- Sn₃NbTe₅ [No. 2]: r2SCAN+rVV10 cell volume per atom 30.3 Å³/atom
- Na8ZnMn2O3F8 [P3m1]: r2SCAN+U net magnetic moment μ 0.00 μ_B/atom
- Ge₂TeO₆ [No. 162]: r2SCAN, of the electrons alone, at long wavelengths refractive index 2.418, birefringence Δn 0.051
- Ca3Hf2O7 [Cmc21]: r2SCAN meta-GGA modulus of rigidity (G) 79 GPa, Young's modulus 201 GPa